Calculated properties

* Ba1 Ca1 O6 Ti2 [No. 123], +4.5% biaxial strain in the (110) plane, other dimensions held: PBE electron band mass 0.64 mₑ
* In1 Li2 O4 Rh1 [No. 164]: WC electron band mass 0.60 mₑ
* ordered Sn0.5Si0.5O2 [No. 109]: PBEsol electron band mass 0.28 mₑ
* WMoS4 [P-6m2], -1.5% biaxial strain in the (0001) plane: PBE+D3(BJ) electron band mass 0.50 mₑ
* Cu2 Ga1 In1 O4 [No. 164]: PBEsol+U electron band mass 0.35 mₑ
* h-BN [P63/mmc], +0.75% shear strain between [11-20] and [1-100]: non-SCC DFTB+LJ (tight binding) electron band mass 0.57 mₑ
* ordered GeS0.5Te0.5 [No. 8], -3% biaxial strain in the (100) plane: PBE (remark: doubtful: the gap is so narrow that the bands may be inverted) electron band mass 0.20 mₑ
* high quartz (silicon(IV) oxide), +2.4% biaxial strain in the (10-10) plane, other dimensions held: r2SCAN electron band mass 0.52 mₑ [expt.: SiO2 (amorphous): electron mass = 0.5 m_e (film, tunnelling effective mass, thermally grown thin oxide, Fowler-Nordheim tunnelling)]